formula  symmetry  functional  bulk modulus [GPa]
sodium vanadium selenide (Na3VSe4)  I-42d, #122  r2SCAN+rVV10  27
V3(PO4)2 (vanadium(II) phosphate)  Cmce, #64  r2SCAN+U  151
scandium niobium germanide (ScNbGe)  P4/nmm, #129  DFT (r2SCAN)  120
Sc2S3 (discandium trisulfide)  P21/m, #11  r2SCAN+rVV10  46
Li2HfO3 (lithium metahafnate)  C2/c, #15  DFT (r2SCAN)  115
O6TeTl2Zr  R3, #146  DFT (r2SCAN)  32
Al14BCo16Si  Cm, #8  DFT (PBEsol)  201
lithium copper oxide (LiCuO2)  P21/c, #14  DFT (r2SCAN)  88